Simulation summary

LDA on r²SCAN+rVV10 geometries run on Sc in place of Ga paired with Sc in place of Ga at the 180° domain wall on (10-10) in wurtzite GaN, the zigzag inversion boundary IDB*, charge 0, defect at (0.333, 0.667, 0) and (-0.667, -0.333, 0) of the non-polar parent's cell, one defect per 99 Å² of wall, wall moving held flat (remark: not checked against measurements) finished: Ea for domain-wall motion past the defect (overall, easy direction) = 3.591 eV, highest overall energy barrier for domain-wall motion past the defect in the harder direction = 3.591 eV, ΔE‡ for motion of the undefected domain wall, same area of wall = 3.459 eV
PBE0-D3(BJ) run on gas-phase reaction Ga(iPr-amd) + H2O → Ga(OH) + HiPr-amd, iPr-amd: N,N'-diisopropylacetamidinato (remark: not checked against measurements) finished: enthalpy of reaction at 298 K = -4.0 kJ/mol, entropy of reaction at 298 K and 1 bar = 13 J/(mol K)
PBE0-D3(BJ)//ωB97X-D3(BJ) run on gas-phase dissociative ionization e⁻ + ScCl2(NEtMe) → ScCl(NEtMe)⁺ + Cl + 2 e⁻ (remark: not checked against measurements) finished: thermodynamic threshold energy at 0 K = 11.00 eV
ωB97M-V with measured sublimation enthalpies and rev-vdW-DF2's formation energy of the solid run on reaction WOCl4(g) + 5 SiH4(g) → WSi2(s) + 2 SiCl2(g) + SiO(g) + 10 H2(g) (remark: this method missed its lab check) finished: ΔHr at 298 K = -0.17 eV
PBEsol on r²SCAN+rVV10 geometries run on V_O at the 180° (010) DW in polar o-phase HfO₂ (Pca2_1), with the tetragonal pattern reversed and the polar layers in register, which is locally Pbca, charge 0, defect at (0.25, 0.25, 0.25) of the non-polar parent's cell, 4-fold O site, one defect per 53 Å² of wall (remark: not checked against measurements) finished: defect–wall interaction energy, with attraction counted as positive = 0.012 eV, defect energy offset between the two domains, magnitude = 0.000 eV
r²SCAN+rVV10 run on fivefold site of GaF₃(01-12), ligand transfer F* + SiCl2(CH3)2 → Cl* + SiFCl(CH3)2, which hands Cl to a top Ga atom (originally bonded to 5 F), 2.01 nm² cell (remark: the ligand ends on another atom) finished: ΔE_ZPE for the reaction, from isolated reactants to isolated products = 0.00 eV
BEEF-vdW on rescaled rev-vdW-DF2 geometries run on one B atom filling a single Ta vacancy 4.2 Å beneath the Si-terminated (10-12) facet of TaSi₂, B relaxes off the site (remark: the same calculation in rev-vdW-DF2 missed its lab check on pure metals; metastable, as the impurity lies lower away from the site) finished: E_subst for B replacing Ta, with μ(B) = E(BH₃, gas) − (3/2)E(H₂, gas) and μ(Ta) = E(solid Ta) per atom = 3.94 eV
r²SCAN+rVV10 run on a-Al₂O₃ (7.2 OH/nm²) after the reaction O-H* + Mo(NMe2)4 → O-Mo(NMe2)3* + HNMe2, reaction Mo(NMe2)3* + H2 → MoH(NMe2)2* + HNMe2, 1.11 nm² cell (remark: one patch of a glass that a learned potential made; the precursor's own reaction is doubtful; the slab has a lower form) finished: newly formed Mo-H bond length in the product = 1.73 Å
PBE0-D3(BJ)//ωB97X-D3(BJ) run on H + Zn(CH₃)₂ → H₂ + Zn(CH₂)(CH₃) (abstraction, gas phase) finished: ΔH_rxn at 298 K = -7.6 kJ/mol
HSE06 run on corundum-type gallia, H at an interstitial site, charge +1 finished: d(H–O) to the closest O atom = 0.99 Å, spring constant for stretching between hydrogen and the closest oxygen atom = 38.4 eV/Å², H–O distance to the 2nd nearest O atom = 1.76 Å, radial H–O force constant kr (2nd closest neighbouring O atom) = -1.9 eV/Å², d(H–Ga) to the closest Ga atom = 2.11 Å, spring constant for stretching between hydrogen and the closest gallium atom = 3.3 eV/Å²
ωB97M-V//ωB97X-D3(BJ) run on gas-phase dissociation Nb(O)H2⁺ (rearranged) → NbH2⁺ (rearranged) + O (remark: not checked against measurements; unsure, as CCSD(T) disagrees; a ground state's spin is unsure) finished: energy change on dissociation at 0 K = 6.82 eV
HSE06 on r²SCAN geometries run on amorphous InGaZnO4 of low density (4.75 g/cm³), O atom (bonded to 2 In, 1 Ga and 1 Zn at 1.85 to 2.47 Å), defect-free, quenched sample 1 (remark: such values missed their lab check; a learned potential made the glass) finished: NQCC C_Q for ¹⁷O = -3.37 MHz
rev-vdW-DF2 run on reaction Ru(EtCp)* → Ru(cyclo[C(CH2CH2)CHCHCHCH])* + H* on Ru(10-11) (remark: this method missed its lab check) finished: activation energy (Ea) relative to the adsorbed reactant state = 0.61 eV
transition-state theory with Eckart tunneling on ωB97M-V//ωB97X-D3(BJ) run on gas-phase abstraction Rh(cod)Cp + CH3 → Rh(cyclo[CH2CH2CHCHCH2CHCHCH])Cp + CH4, cod: 1,5-cyclooctadiene (remark: not checked against measurements) finished: log10 k_HPL at 100 °C (k in cm³/molecule/s) = -17.6, log10 k_HPL at 200 °C (k in cm³/molecule/s) = -16.8, log10 k_HPL at 300 °C (k in cm³/molecule/s) = -16.2, log10 k_HPL at 400 °C (k in cm³/molecule/s) = -15.7
scalar-relativistic r²SCAN run on an isolated pair of neutral Ni and Ge atoms, lowest electronic state found finished: energy of the next electron configuration found above the lowest at 0.7 Å separation = 0.78 eV, energy of the next electron configuration found above the lowest at 0.8 Å separation = 0.16 eV, energy of the next electron configuration found above the lowest at 0.9 Å separation = 0.20 eV, energy of the next electron configuration found above the lowest at 1 Å separation = 0.80 eV, energy of the next electron configuration found above the lowest at 1.1 Å separation = 0.01 eV, energy of the next electron configuration found above the lowest at 1.2 Å separation = 0.50 eV
r²SCAN+rVV10 run on free-standing monolayer 1T-HfSe2 with one Se vacancy in the upper face, in a periodic sheet of 47 atoms finished: highest filled level relative to the vacuum (upper face) = -4.99 eV, lowest empty level relative to the vacuum (upper face) = -4.84 eV
rev-vdW-DF2//r²SCAN+rVV10 run on Si0.5Ge0.5(100)-(2×1), with one F on each dimer atom, etch step (*Ge)2GeF2 + H(g) → (*Ge)GeHF2 + *Ge• (H• breaking the Ge-Ge back bond; once the site has reacted with 1 F2), 1.22 nm² cell (remark: not checked against measurements; its electronic state is in doubt; one random arrangement of the alloy) finished: reaction energy ΔEr from the isolated reactants to the product = -1.52 eV
rev-vdW-DF2//r²SCAN+rVV10 run on δ-ZnCl2(100), reaction Zn* + 2 Cl* + en(g) → Zn vacancy + ZnCl2(en)(g) (en = ethylenediamine) at a top Zn atom (originally bonded to 4 Cl), 1.82 nm² cell (remark: not checked against measurements) finished: overall reaction energy per removed atom = 0.69 eV
binary-encounter-Bethe (BEB) theory on Hartree-Fock orbitals with an ωB97M-V threshold run on gaseous LaH2(OH), name: dihydrido(hydroxo)lanthanum (remark: not checked against measurements; Hartree-Fock's electronic state may differ from DFT's) finished: total electron-impact ionization cross section at 10 eV = 0.487 Å², total electron-impact ionization cross section at 12 eV = 1.51 Å², total electron-impact ionization cross section at 15 eV = 2.99 Å², total electron-impact ionization cross section at 20 eV = 4.93 Å², total electron-impact ionization cross section at 30 eV = 7.02 Å², total electron-impact ionization cross section at 50 eV = 8.57 Å²
ωB97X-D3(BJ) run on gaseous Mo(CO)(NH3)⁻, quartet, anion of: ammine(carbonyl)molybdenum finished: ZPVE = 1.180 eV, harmonic frequency of the softest vibrational mode = 66 cm^-1, maximum harmonic vibrational wavenumber = 3491 cm^-1
RPBE//rev-vdW-DF2 run on Al(acac)I2 adsorbed on Al-terminated θ-CuAl2(001), acac: acetylacetonate (remark: the same calculation in rev-vdW-DF2 missed its lab check; an adsorbate has partly split) finished: binding energy to the surface (negative if bound) = -0.49 eV, formation energy E_f with respect to solid aluminum and gaseous CH₄, H₂O, HI and H₂ = 2.03 eV
HISS run on V_O containing one H in amorphous In_3Ga_1Zn_1O_x, mean over sites, Fermi level at the conduction band minimum, against ½O2 and ½H2 (remark: a learned potential made the glass; not checked against measurements) finished: E_f (q = +1) = 3.26 eV
CCSD(T)//ωB97X-D3(BJ) run on the gas-phase dissociative electron attachment e⁻ + Me2C=CH2 → CH3C(CH2)2⁻ + H, parent molecule: isobutene (remark: not checked against measurements) finished: thermodynamic threshold energy at 0 K = 3.28 eV
LAK on r²SCAN geometries run on In-Ga-Zn oxide (amorphous, 2:1:1 metal atomic ratio), O atom (bonded to 2 In and 1 Ga at 1.80 to 2.21 Å), defect-free, quenched sample 5 (remark: such values missed their lab check; a learned potential made the glass) finished: NQCC C_Q for ¹⁷O = 4.63 MHz